Calculated properties

reaction Ru(C2H5)Cp(CO)2(g) + 7 O2(g) → Ru(s) + 7 CO2(g) + 2 CO(g) + 5 H2(g)
functional: RPBE//rev-vdW-DF2
remark: this method missed its lab check, putting depositions too far uphill
reaction energy without zero-point or thermal corrections: -25.59 eV
ΔrG at 200 °C, pi = 1 bar for every gas: -29.79 eV
ΔrG at 300 °C, pi = 1 bar for every gas: -30.50 eV
ΔrG at 400 °C, pi = 1 bar for every gas: -31.22 eV